crystal & symmetry & system & method & remark & result \\
\hline
C$_5$H$_4$N$_2$O$_3$S$_2$ & P-1, no. 2 & under biaxial strain of -3.6% in the (001) plane, other dimensions fixed & HSE06+D3(BJ) & doubtful & directionally averaged hole effective mass (harmonic mean) 1.615 m_e \\
La2AgPb & Fm-3m & - & optB86b-vdW & without LO-TO splitting & ω$_{max}$(Γ) 114 cm^-1 \\
MoIr$_3$Co$_2$ & P-6m2, no. 187 & - & PET-OMat-S (machine-learned potential) & - & lowest zone-center optical phonon frequency (negative if imaginary) 61.85 cm^-1 \\
Sr$_2$Pd$_3$CuBi$_4$ & P-4m2, no. 115 & uniaxial [100] strain of -2.4% & HISS & - & DOS within ~0.2 eV of E$_F$ 0.385 states/eV per atom; uniaxial stress (tension positive) -0.869 GPa \\
ZrTiVN$_3$ & P3m1, no. 156 & (11-20) in-plane biaxial strain of -3% & r²SCAN & - & DOS within ~0.2 eV of E$_F$ 0.514 states/eV per atom; elastic strain energy 32.88 meV atom⁻¹; mean biaxial stress (tension positive) -17.51 GPa \\
La$_4$O$_4$IBr$_3$ & I4mm, no. 107 & - & rev-vdW-DF2 & - & theoretical density 6.015 g cm⁻³; mean nearest-neighbour distance 2.700 Å; unit cell dimension a 5.833 Å; lattice parameter c 16.01 Å; ⟨d$_{NN}$⟩ (La site, 4-fold coordination) 2.388 Å \\
Pb$_2$Sb$_2$S$_3$Po$_2$ & P-3m1, no. 164 & - & LDA & - & volume 27.5 Å³ per atom \\
SrCaPd$_2$O$_6$ & Amm2, no. 38 & uniaxial [010] strain of -0.8% & GGA-PBEsol & - & directionally averaged hole effective mass (harmonic mean) 2.172 m_e; elastic strain energy 0.656 meV atom⁻¹; uniaxial stress (tension positive) -2.166 GPa \\